monoclinic Bi$_2$Sc$_3$ZrLa$_4$Sb$_2$ (C2) / PET-OMat-S (machine-learned potential) / K$_0$: 59 GPa